DFT results

a-InGaZnO4 at a low density of 5.53 g/cm³, Zn atom (bonded to 4 O; 3.72 Å from the defect) at interstitial H (charge -1; as H on metal; nearest metals Zn at 1.6 Å, Zn at 1.7 Å, In at 2.3 Å, Ga at 3.3 Å and Zn at 3.5 Å) | HSE06 on r2SCAN geometries (remark: such values missed their lab check; a learned potential made the glass; usually not the lowest form at this charge) | quadrupole coupling C_Q of ⁶⁷Zn 29.6 MHz